Calculations on MgCdPb2N4 in I-4 with PBEsol yield a cell volume per atom of 15.9 Å^3/atom.
With MACE-MPA-0 (machine-learned potential), we obtain for Lu2Pt2Al in C2/m a cell volume per atom of 20.0 Å^3/atom.
With PBEsol, we obtain for ScAgGaSn in Pmmm a cell volume per atom of 18.9 Å^3/atom.
With rev-vdW-DF2, we obtain for Rh2AgSn in Fm-3m a cell volume per atom of 16.5 Å^3/atom.